{"compound": "hexagonal Dy5Ge3B", "space_group": "P6_3/mcm, no. 193", "method": "r²SCAN", "mass per unit volume [g/cm³]": 8.50}
{"compound": "hexagonal La3AuIn3Ge2", "space_group": "P-62m, no. 189", "method": "r²SCAN", "magnitude of the In quadrupole coupling constant [MHz]": 122, "frequency of the uppermost In NQR line [MHz]": 19.7, "principal EFG component Vzz at the Ge site [×10²¹ V/m²]": -14.4, "asymmetry parameter of the electric field gradient at Ge": 0.00, "magnitude of the Ge quadrupole coupling constant [MHz]": 68.4, "frequency of the uppermost Ge NQR line [MHz]": 11.4}